Calculated properties

compound  case  functional  E_HOMO − E_vac of the slab before the reaction step [eV]  lowest unoccupied orbital energy of the unreacted slab on the vacuum scale [eV]  Δμ_⊥ per cell (TS minus unreacted surface, positive toward vacuum) [e Å]
hydroxylated α-Al2O3(0001), with 5.1 terminal OH and 5.1 bridging OH per nm²  reaction O-H* + WF6 → O-WF5* + HF (first ligand exchange), 1.37 nm² cell  r2SCAN+rVV10  -7.48  -1.76  -0.07